First-principles data

crystal & symmetry & system & theory & remark & E$_{f}$ [eV] \\
\hline
GaIn$_{2}$Sc$_{2}$N$_{5}$ & Immm & neutral point defect Ga$_{\mathrm{Sc}}$, relative to the pure elements, supercell of 30 atoms & HSE06 & doubtful: it includes the strain energy of another functional's geometry & 4.11 \\
Hf2Ga2Al & P4/mbm & neutral Al vacancy, 40-atom cell, from the pure elements & HSE06 & doubtful: it includes the strain energy of another functional's geometry & 1.99 \\
AgBiSBr2 & Cmcm & neutral Ag vacancy, 30-atom cell, from the pure elements & PET-OMat-S+D3(BJ) (machine-learned potential) & - & 0.52 \\
GaNi$_{2}$Co$_{5}$ & Amm2 & neutral point defect Co$_{\mathrm{Ni}}$ (site 1 of 2), relative to the pure elements, supercell of 32 atoms & r²SCAN & - & 0.18 \\
Ga$_{3}$InP$_{3}$Sb & Pmm2 & neutral point defect Sb$_{\mathrm{In}}$, relative to the pure elements, supercell of 32 atoms & r²SCAN & - & 1.66 \\
Fe$_{3}$GeTe$_{2}$ & P6$_{3}$/mmc & neutral point defect V$_{\mathrm{Fe}}$ (10-fold site), relative to the pure elements, supercell of 36 atoms & PET-OMat-S (machine-learned potential) & doubtful: it includes the strain energy of another functional's geometry & 0.47 \\
InCuSrSe$_{3}$ & P2$_{1}$/m & neutral point defect V$_{\mathrm{Cu}}$, relative to the pure elements, supercell of 24 atoms & MACE-MPA-0+D3(BJ) (machine-learned potential) & - & 0.33 \\
CaLa5Au6 & C2/m & neutral Au vacancy (next to 6 Au, 2 Ca and 6 La), 24-atom cell, from the pure elements & r²SCAN & - & 1.81 \\
Zn$_{2}$Cu$_{2}$Mg$_{3}$P$_{4}$ & P$\bar{3}$m1 & neutral point defect V$_{\mathrm{Zn}}$, relative to the pure elements, supercell of 33 atoms & PBEsol & - & 0.69 \\
Na3LaCl6 & R-3 & neutral Na vacancy (site 1 of 2), 30-atom cell, from the pure elements & r²SCAN & - & 5.69 \\
MoKCs$_{2}$F$_{6}$ & Fm$\bar{3}$m & neutral point defect Cs$_{\mathrm{i}}$, relative to the pure elements, supercell of 30 atoms & r2SCAN+rVV10 & doubtful: it includes the strain energy of another functional's geometry & 4.48 \\
Au$_{4}$La$_{3}$Sr & P4/mmm & neutral point defect Sr$_{\mathrm{La}}$ (site 3 of 3), relative to the pure elements, supercell of 32 atoms & PBEsol & - & 0.09 \\
SnTiPb$_{2}$O$_{6}$ & R3 & neutral point defect V$_{\mathrm{Pb}}$ (site 1 of 2), relative to the pure elements, supercell of 30 atoms & PBEsol & - & 3.87 \\
In2GaAlP4 & Pc & neutral Al vacancy, 32-atom cell, from the pure elements & r²SCAN & doubtful: a label or description may not fit the structure that was computed & 4.16 \\
In$_{4}$P$_{2}$AsSb & Cm & neutral point defect Cu$_{\mathrm{i}}$, relative to the pure elements, supercell of 32 atoms & r2SCAN+D3(BJ) & doubtful: it includes the strain energy of another functional's geometry & 1.66 \\
Sc4ZrCu5 & P4/mmm & neutral Zr vacancy, 40-atom cell, from the pure elements & r2SCAN+D3(BJ) & doubtful: it includes the strain energy of another functional's geometry & 2.46 \\
Al$_{3}$Pd$_{3}$PtGe & R3 & neutral point defect V$_{\mathrm{Pt}}$, relative to the pure elements, supercell of 32 atoms & r²SCAN & - & 2.28 \\
AgNaF$_{4}$ & I4/mcm & neutral point defect Na$_{\mathrm{Ag}}$, relative to the pure elements, supercell of 24 atoms & PBEsol & doubtful: the cell, or its vacuum, may be too small for this result & 0.36 \\
Mg2Pt6B & P4/mmm & neutral Pt interstitial, 36-atom cell, from the pure elements & r²SCAN & - & 2.07 \\
ReMo$_{2}$NbS$_{8}$ & Pmm2 & neutral point defect V$_{\mathrm{Mo}}$ (site 1 of 2), relative to the pure elements, supercell of 24 atoms & r2SCAN+D3(BJ) & - & 5.67 \\
AlGa$_{3}$P$_{2}$Sb$_{2}$ & C2 & neutral point defect Ga$_{\mathrm{Sb}}$, relative to the pure elements, supercell of 32 atoms & PET-OMat-S (machine-learned potential) & - & 1.39 \\
Ti5C4O & R-3m & neutral C vacancy (site 2 of 2), 40-atom cell, from the pure elements & PET-OMat-S (machine-learned potential) & - & 0.80 \\
Sn$_{3}$Pb$_{4}$S$_{4}$Se$_{3}$ & Cm & neutral point defect V$_{\mathrm{Sn}}$ (site 3 of 3), relative to the pure elements, supercell of 42 atoms & rev-vdW-DF2 & doubtful: it includes the strain energy of another functional's geometry & 1.84 \\
In$_{2}$FeY$_{6}$ & P$\bar{6}$2m & neutral point defect V$_{\mathrm{In}}$, relative to the pure elements, supercell of 27 atoms & MACE-MPA-0 (machine-learned potential) & - & 2.14 \\